Calculated properties

Calculations on AgWO3 (space group Pm-3m) with r2SCAN, for the best-conducting or the mean polarisation yield an energy of the first plasmon for the polarisation of highest conductivity or averaged over polarisations of 2.29 eV.

Calculations on Ga₂SnS₃ (space group P3m1, #156) with HSE yield a calculated band gap of 1.95 eV.